Simulation summary

[r2SCAN] amorphous In-Ga-Zn oxide (In:Ga:Zn = 2:1:2), O vacancy holding one H (charge 0; as H on metal; the missing O was bonded to 3 In and 1 Ga; nearest metals Ga at 1.8 Å, In at 2.4 Å, In at 2.5 Å, In at 2.6 Å and Ga at 3.4 Å) (remark: not checked against measurements; a learned potential made the glass; it may ionize in a larger cell; this form is never the stable one in HSE06): standard deviation of the whole ESR pattern from In, Ga and H hyperfine splittings = 144.6 mT, standard deviation of the whole ESR pattern from In, Ga and H hyperfine splittings (without the nucleus that adds most) = 24.4 mT, participation ratio of the spin (as a share of a cell of about 160 atoms) = 0.025
[LAK on r2SCAN geometries] amorphous In-Ga-Zn oxide (In:Ga:Zn = 1:1:4), O vacancy (charge +1; the missing O was bonded to 1 Ga and 2 Zn; nearest metals Zn at 1.8 Å, Ga at 1.9 Å, Zn at 2.3 Å, Zn at 3.5 Å and Zn at 3.6 Å) (remark: not checked against measurements; a learned potential made the glass; this form is never the stable one in HSE06): standard deviation of the whole ESR pattern from In, Ga and H hyperfine splittings = 39.2 mT, standard deviation of the whole ESR pattern from In, Ga and H hyperfine splittings (without the nucleus that adds most) = 5.0 mT, participation ratio of the spin (as a share of a cell of about 160 atoms) = 0.056
[r2SCAN] amorphous InGaO_x (In/Ga = 1/5), O vacancy holding one H (charge 0; as H on metal; the missing O was bonded to 3 Ga; nearest metals Ga at 1.8 Å, Ga at 2.0 Å, Ga at 2.7 Å, Ga at 3.1 Å and Ga at 3.4 Å) (remark: not checked against measurements; a learned potential made the glass; this form is never the stable one in HSE06): standard deviation of the whole ESR pattern from In, Ga and H hyperfine splittings = 114.3 mT, standard deviation of the whole ESR pattern from In, Ga and H hyperfine splittings (without the nucleus that adds most) = 24.2 mT, participation ratio of the spin (as a share of a cell of about 180 atoms) = 0.027
[HSE06 on r2SCAN geometries] non-crystalline InGaZnO₄ formed by cooling at 3 kelvin per picosecond, O vacancy (charge +1; the missing O was bonded to 3 Ga; nearest metals Ga at 1.8 Å, Ga at 2.0 Å, Ga at 2.4 Å, Ga at 2.8 Å and Zn at 3.4 Å) (remark: not checked against measurements; a learned potential made the glass; this form is never the stable one in HSE06): standard deviation of the whole ESR pattern from In, Ga and H hyperfine splittings = 62.3 mT, standard deviation of the whole ESR pattern from In, Ga and H hyperfine splittings (without the nucleus that adds most) = 9.3 mT, participation ratio of the spin (as a share of a cell of about 170 atoms) = 0.043
[LAK on r2SCAN geometries] amorphous GaZnO_x (Ga/Zn = 1/1), O vacancy (charge +1; the missing O was bonded to 2 Ga and 2 Zn; nearest metals Zn at 1.9 Å, Ga at 2.0 Å, Ga at 2.5 Å, Zn at 2.6 Å and Zn at 3.1 Å) (remark: not checked against measurements; a learned potential made the glass; this form is never the stable one in HSE06): standard deviation of the whole ESR pattern from In, Ga and H hyperfine splittings = 32.1 mT, standard deviation of the whole ESR pattern from In, Ga and H hyperfine splittings (without the nucleus that adds most) = 3.5 mT, participation ratio of the spin (as a share of a cell of about 160 atoms) = 0.055
[LAK on r2SCAN geometries] amorphous mixed oxide of indium, gallium and zinc in the atomic proportions 1:2:1, O vacancy (charge +1; the missing O was bonded to 2 Ga and 1 Zn; nearest metals Ga at 1.7 Å, Zn at 2.0 Å, Ga at 2.6 Å, Zn at 3.4 Å and Ga at 3.5 Å) (remark: not checked against measurements; a learned potential made the glass; this form is never the stable one in HSE06): standard deviation of the whole ESR pattern from In, Ga and H hyperfine splittings = 140.0 mT, standard deviation of the whole ESR pattern from In, Ga and H hyperfine splittings (without the nucleus that adds most) = 6.3 mT, participation ratio of the spin (as a share of a cell of about 170 atoms) = 0.024
[r2SCAN] amorphous mixed oxide of indium, gallium and zinc in the atomic proportions 1:3:2, O vacancy (charge +1; the missing O was bonded to 1 Ga and 3 Zn; nearest metals Zn at 1.4 Å, Ga at 1.6 Å, Ga at 3.2 Å, Zn at 3.2 Å and Ga at 3.6 Å) (remark: not checked against measurements; a learned potential made the glass; this form is never the stable one in HSE06): standard deviation of the whole ESR pattern from In, Ga and H hyperfine splittings = 37.5 mT, standard deviation of the whole ESR pattern from In, Ga and H hyperfine splittings (without the nucleus that adds most) = 2.8 mT, participation ratio of the spin (as a share of a cell of about 170 atoms) = 0.044
[HSE06 on r2SCAN geometries] amorphous mixed oxide of indium, gallium and zinc in the atomic proportions 1:3:6, O vacancy holding one H (charge 0; as H on metal; the missing O was bonded to 1 Ga and 3 Zn; nearest metals Zn at 1.6 Å, Zn at 1.7 Å, Zn at 1.8 Å, Zn at 3.5 Å and Zn at 3.5 Å) (remark: not checked against measurements; a learned potential made the glass; this form is never the stable one in HSE06): standard deviation of the whole ESR pattern from In, Ga and H hyperfine splittings = 4.3 mT, standard deviation of the whole ESR pattern from In, Ga and H hyperfine splittings (without the nucleus that adds most) = 2.1 mT, participation ratio of the spin (as a share of a cell of about 150 atoms) = 0.041
[HSE06 on r2SCAN geometries] amorphous Ga-Zn oxide (Ga:Zn = 5:1), O vacancy holding one H (charge 0; as H on metal; the missing O was bonded to 3 Ga; nearest metals Ga at 1.8 Å, Ga at 1.9 Å, Ga at 2.3 Å, Ga at 2.9 Å and Ga at 3.3 Å) (remark: not checked against measurements; a learned potential made the glass; this form is never the stable one in HSE06): standard deviation of the whole ESR pattern from In, Ga and H hyperfine splittings = 71.9 mT, standard deviation of the whole ESR pattern from In, Ga and H hyperfine splittings (without the nucleus that adds most) = 25.1 mT, participation ratio of the spin (as a share of a cell of about 170 atoms) = 0.038